Calculated properties

Q: What does optB86b-vdW give for Zr$_{5}$Ge$_{3}$ (space group P6$_{3}$/mcm, #193)?
A: The volume is 20 Å3/atom.

Task: estimate the rev-vdW-DF2 result for wolframite InNbO$_{4}$.
Answer: computed energy gap 3.2 eV